Calculated properties

Na3TbCl6 (space group P2_1/c), element: Na, temperature: 600, vacancies: 2; PET-OMat corrected by r2SCAN+rVV10, by classical dynamics (remark: the mean slope of a curved Arrhenius plot); Arrhenius barrier E_act for Na diffusion at a vacancy fraction of 2% on Na sites, by MD with a DFT-corrected force field: 0.38 eV